DFT results

(0 0 1)-oriented orthorhombic GaNiYb surface [No. 62], 7.3 Å thick film by SOGGA (remark: doubtful) => D(E) averaged from about 0.2 eV below to about 0.2 eV above EF 0.614 states/eV per atom
(1 1 0)-oriented L21 AlPd2Sc surface, 11.1 Å thick film by mBEEF => D(E) averaged from about 0.2 eV below to about 0.2 eV above EF 0.555 states/eV per atom
(1 0 0)-oriented orthorhombic Mo2WGe6 surface [No. 69], 4.7 Å thick film by DFT (PBEsol) => D(E) averaged from about 0.2 eV below to about 0.2 eV above EF 0.762 states/eV per atom
(0 0 1)-oriented monoclinic AlGaIr2Ca2 surface [No. 15], 4.2 Å thick film by r2SCAN+D3(BJ)+SOC (remark: doubtful) => D(E) averaged from about 0.2 eV below to about 0.2 eV above EF 0.387 states/eV per atom
(1 1 0)-oriented tetragonal CuNiV2 surface [No. 123], 7.0 Å thick film by DFT (PBEsol) => D(E) averaged from about 0.2 eV below to about 0.2 eV above EF 1.238 states/eV per atom
Nb4AlC2P [P-6m2] by BEEF-vdW => D(E) averaged from about 0.2 eV below to about 0.2 eV above EF 0.394 states/eV per atom
(1 1 0)-oriented tetragonal CoMn2Cr surface [No. 123], 8.1 Å thick film by DFT (LDA) (remark: doubtful) => D(E) averaged from about 0.2 eV below to about 0.2 eV above EF 1.098 states/eV per atom, electron spin polarization in an energy window around EF 1.58 %, largest on-site spin moment 2.528 μ_B
(1 1 0)-oriented cubic Zn2HfSc surface [No. 225], 9.3 Å thick film by hybrid DFT (HSE06) => D(E) averaged from about 0.2 eV below to about 0.2 eV above EF 0.617 states/eV per atom